Calculated properties

When Li₂MgSnTe₄ (I-4) is calculated with PET-OMat-S (machine-learned potential), the ΔHf is -0.68 eV/atom.
We ran HSE06+D3(BJ) on CH8N4O4Te (P-1) (remark: doubtful: it includes the strain energy of another functional's geometry) and found that its ΔHf is -0.47 eV/atom.
When AlBNP (P3m1) is calculated with hybrid DFT (HSE06) (remark: doubtful: it includes the strain energy of another functional's geometry), the ΔHf is -0.31 eV/atom.
When CuCoCl₃I (P1) is calculated with SevenNet-l3i5 (machine-learned potential), the ΔHf is -0.48 eV/atom.
We ran RPA@PBEsol on NbAl₃ (Pm-3m) (remark: doubtful: it includes the strain energy of another functional's geometry) and found that its ΔHf is -0.27 eV/atom. Experimentally, NbAl3 (I4/mmm) has a formation enthalpy of -28.4 kcal/mol (298 K).
We ran revTPSS on Li₂RuBr₆ (R-3) (remark: doubtful: it includes the strain energy of another functional's geometry) and found that its ΔHf is -0.91 eV/atom.
When Ti₂Nb₂RuAl₇ (Imm2) is calculated with DFT (r2SCAN), the ΔHf is -0.46 eV/atom.
When SrCd₂Br₆ (C2/m) is calculated with DFT (LDA), the ΔHf is -1.59 eV/atom.
When WC (F-43m) is calculated with DFT (LDA) (remark: doubtful: it includes the strain energy of another functional's geometry), the ΔHf is 0.51 eV/atom. In the lab, WC (P-6m2) shows a formation enthalpy of -8.9 kcal/mol (298 K).
When MgCu2SiTe4 (Amm2) is calculated with hybrid DFT (HSE06) (remark: doubtful: it includes the strain energy of another functional's geometry), the ΔHf is -0.31 eV/atom.
When Cr₂N (P4₂/mnm) is calculated with DFT (r2SCAN), the ΔHf is -0.18 eV/atom. Measurements on Cr2N (P-31m) find a formation enthalpy of -125.52 kJ/mol (single crystal, 298.15 K, adopted from combustion calorimetry and nitrogen equilibrium pressures).
We ran hybrid DFT (HSE06) on TiPd₄Ge₃ (I4/mmm) and found that its ΔHf is -0.52 eV/atom.
We ran PET-OMat-S (machine-learned potential) on HfTa₂Fe₃ (P4/mmm) and found that its ΔHf is -0.22 eV/atom.
When YNiIn (C2/m) is calculated with DFT (r2SCAN), the ΔHf is -0.54 eV/atom.
When Pu₄CeCo₃ (I4/mcm) is calculated with DFT (r2SCAN) (remark: doubtful), the ΔHf is -0.06 eV/atom.
We ran DFT-PBEsol on Rh2Pt7 (Fmmm) and found that its ΔHf is -0.01 eV/atom.
When Ir4AgGa3 (P4/mmm) is calculated with hybrid DFT (HSE06) (remark: doubtful: it includes the strain energy of another functional's geometry), the ΔHf is -0.32 eV/atom.
When TiAu₂In (P4/mmm) is calculated with WC (remark: doubtful: it includes the strain energy of another functional's geometry), the ΔHf is -0.34 eV/atom.
When VMo₅ZrN₇ (R3m) is calculated with r2SCAN+rVV10 (remark: doubtful: it includes the strain energy of another functional's geometry), the ΔHf is -0.61 eV/atom.
We ran DFT (LDA) on SnSe (F-43m) and found that its ΔHf is -0.07 eV/atom. Measurements on SnSe (Pnma) find a formation enthalpy of -88.7 kJ/mol (298.15 K).
We ran PET-OMat-S (machine-learned potential) on Sr4Ca2SnGeTe8 (C2/m) and found that its ΔHf is -1.30 eV/atom.
We ran hybrid DFT (HSE06) on ordered Pd₂AgZn₀.₅Hg₀.₅ (P4/mmm) and found that its ΔHf is -0.35 eV/atom.
We ran MS-PBEl on CeMnNiGe₂ (I-4m2) (remark: doubtful) and found that its ΔHf is -0.61 eV/atom.
When Ti₃Ru (Immm) is calculated with PET-OMat-S (machine-learned potential), the ΔHf is -0.40 eV/atom.
When MnAl6Sn2 (P-62m) is calculated with DFT-PBEsol, the ΔHf is -0.03 eV/atom.
We ran hybrid DFT (HSE06) on Pt₂Pb₅ (R-3m) and found that its ΔHf is -0.18 eV/atom.
When TaW₂Re₄ (I4mm) is calculated with DFT (r2SCAN), the ΔHf is 0.02 eV/atom.
We ran SevenNet-l3i5 (machine-learned potential) on Ba₂TcSe₄ (I4/mmm) (remark: doubtful: it relaxed to a cell whose proportions differ from the given one's by over 8%) and found that its ΔHf is -1.16 eV/atom.
When TiPt4Al3 (P4/mmm) is calculated with MS2, the ΔHf is -0.97 eV/atom.
When Ti4Ir2Co (R-3m) is calculated with DFT (LDA) (remark: doubtful: it includes the strain energy of another functional's geometry), the ΔHf is -0.56 eV/atom.
When Sc₃TiPd₁₂ (P-3m1) is calculated with DFT-PBEsol, the ΔHf is -0.80 eV/atom.
We ran PET-MAD-S 1.6 (machine-learned potential) on ordered Rb₁.₅Na₀.₅AuP (Pm) and found that its ΔHf is -0.54 eV/atom.